DFT results

Task: estimate the LAK result for the (001) surface of IrAsTe (space group P21/c) (15.5 Å film).
Answer: electron affinity (EA) 4.47 eV

Task: estimate the MS1 result for the (010) surface of Sc2Te3 (space group P2_1/m, No. 11) (thickness t = 10.1 Å).
Answer: electron affinity (EA) 4.32 eV